First-principles data

## Ag1 Cu1 In1 (F-43m)
revPBE results
formation energy per atom: 0.15 eV/atom

## antifluorite Li2Se
PET-OMat-S (machine-learned potential) results
formation energy per atom: -1.27 eV/atom
measured: formation enthalpy -434.1 kJ/mol, or -1.5 eV/atom (298 K, average of two measurements, calorimetry)

## Ca1 O4 Zn3 (P-43m)
MS2 results
remark: doubtful: it includes the strain energy of another functional's geometry
formation energy per atom: -1.68 eV/atom

## ordered In0.25Ga0.5Al0.25As (I-42m)
DFT-LDA results
formation energy per atom: -0.33 eV/atom